stack of orthorhombic Hf0.5Zr0.5O2 between W(001) electrodes with 6.0 more O per nm², interface ID: 1 / DFT-PBEsol (remark: one small model of the interface; the same calculation in HSE06 failed its lab check on electron barriers) / hole barrier from the Fermi level to the oxide's VBM: 2.81 eV